DFT results

With r²SCAN+rVV10, we obtain for the cubic LaPt₂(111)/hexagonal InGaO₃(0001) interface (remark: this method failed a lab check: work of separation) a work of separation of 3.64 J/m².
Calculations on R-3m Sb2Te3(0001) on Fm-3m HfO2(111) with r²SCAN+rVV10 with HSE06 band edges yield a valence offset (film less substrate) of 3.18 eV and a conduction offset (film less substrate) of -2.04 eV.
With r²SCAN+rVV10, we obtain for P63/mmc MoS2(0001) on R-3m Sr3P2O8(0001) a work of separation of 0.370 J/m², a shortest distance across of 3.32 Å and an interface dipole of 0.437 eV.
With r²SCAN+rVV10, we obtain for the cubic BaF₂(111)/hexagonal SrCuAs(0001) interface a work of separation of 0.490 J/m², a shortest distance across of 2.54 Å and an interface dipole of -0.808 eV.